(100)-oriented Li2O6RuSn surface in Pnn2, No. 34, thickness t = 7.4 Å
functional: vdW-DF
density of states within about 0.2 eV of the Fermi level: 0.297 states/eV per atom
spin polarisation near the Fermi level: -13.20 %

(11-20)-oriented GeMnPt surface in P-6m2, No. 187, thickness t = 10.6 Å
functional: DFT-PBEsol
magnetic moment: 1.2 μB/atom